| Compound | Case | Functional | Remark | Result |
|---|---|---|---|---|
| isolated system of one neutral hafnium atom and one neutral platinum atom | collision: head-on, energy: CM frame, electronic state: lowest found | scalar-relativistic Hartree-Fock | not checked against measurements | minimum interatomic separation R_min in a collision at 300 eV 0.989 Å; minimum interatomic separation R_min in a collision at 1000 eV 0.763 Å; minimum interatomic separation R_min in a collision at 3000 eV 0.580 Å |
| an isolated pair of neutral V and Rb atoms | lowest electronic state found, head-on collision, by centre-of-mass energy | scalar-relativistic LDA | not checked against measurements | minimum interatomic separation R_min in a collision at 1 eV 2.019 Å; minimum interatomic separation R_min in a collision at 3 eV 1.829 Å; minimum interatomic separation R_min in a collision at 10 eV 1.582 Å; minimum interatomic separation R_min in a collision at 30 eV 1.331 Å; minimum interatomic separation R_min in a collision at 100 eV 1.049 Å; minimum interatomic separation R_min in a collision at 300 eV 0.807 Å |
| isolated system of one neutral copper atom and one neutral tantalum atom | collision: head-on, energy: CM frame, electronic state: lowest found | scalar-relativistic LDA | not checked against measurements; lacks spin-orbit coupling, which matters here | minimum interatomic separation R_min in a collision at 1 eV 1.751 Å; minimum interatomic separation R_min in a collision at 3 eV 1.669 Å; minimum interatomic separation R_min in a collision at 10 eV 1.506 Å; minimum interatomic separation R_min in a collision at 30 eV 1.303 Å; minimum interatomic separation R_min in a collision at 100 eV 1.067 Å |
| isolated system of one neutral hafnium atom and one neutral gold atom | collision: head-on, energy: CM frame, electronic state: lowest found | scalar-relativistic MP2 | not checked against measurements; lacks spin-orbit coupling, which matters here | minimum interatomic separation R_min in a collision at 1 eV 1.918 Å; minimum interatomic separation R_min in a collision at 3 eV 1.843 Å; minimum interatomic separation R_min in a collision at 10 eV 1.686 Å; minimum interatomic separation R_min in a collision at 100 eV 1.226 Å |